Simulation summary

According to PET-OMAD-S+D3(BJ) (machine-learned potential), Mg2LaZnSb3 in P6_3/mmc (remark: without LO-TO splitting) has a highest Γ-point phonon frequency of 294 cm^-1.
According to hybrid DFT (HSE06), MgSn2Se2Te in Fmm2 has a theoretical VBM–CBM gap of 0.50 eV.